Simulation summary

r²SCAN+rVV10 predicts that bis(cyclopentadienyl)dimethylhafnium adsorbed on amorphous Al$_2$O$_3$ surface with an OH density of 7.2 nm⁻² (1.11 nm² of surface per supercell) (remark: includes a surface proton's move; one patch of a glass that a learned potential made; the slab has a lower form) has a shortest distance from the molecule's Hf to the surface's O of 2.30 Å, an elongation of the molecule's most stretched Hf-C bond on adsorption of 6 % and a net Bader charge of the adsorbed molecule of -0.03 e.

DFT (PBEsol) predicts that P21/c-phase HfO$_2$ with 6.25% of cation sites Y, 6.25% of cation sites Sc and 3.12% of O sites vacant to compensate charge (0 GPa, Hf$_{28}$Y$_2$Sc$_2$O$_{62}$ quasirandom supercell, single configuration) (remark: not checked against measurements) has an energy relative to the polar Pca21 phase of -49.6 meV per formula unit.